Simulation summary

* Cs2NbVSe6 (space group Cm): r²SCAN volume 31 Å³ per atom
* Fr2MnTeO6 (space group No. 12): r2SCAN+U volume 18 Å³ per atom
* Pr2MgPtO6 (space group P21/c): r²SCAN formation energy -2.7 eV per atom
* CaEu4Br4F6 (space group No. 139), gap: HSE06, wavelength: 589, thickness: 500: r²SCAN calculated Kane energy of the transition across the least direct gap 0.14 eV
* CaTmNiGe3 (calcium thulium nickel germanide) (space group No. 65), compare: mixture: LDA against the same mixture energy in LDA above the mixture of its competing phases 60 meV per atom
* barium iodate (space group No. 15): GGA-PBE formation energy -1.0 eV per atom; vs observed: formation enthalpy = -997.5 kJ/mol, or -1.149 eV/atom (298 K)
* YCd(CO3)2 (space group No. 148): r²SCAN density 3.93 g/cm³, cohesive energy 5.65 eV/atom, states at Fermi level 0.251 per eV per atom
* BaCdSi (barium cadmium silicide) (space group No. 187): GGA-PBEsol magnetic moment 0.0 μB per atom